{"formula": "LaNi2Si2 (lanthanum nickel silicide)", "sg": "I4/mmm", "xc": "CHGNet 0.3.0 (machine-learned potential)", "volume [Å³/atom]": 16.4}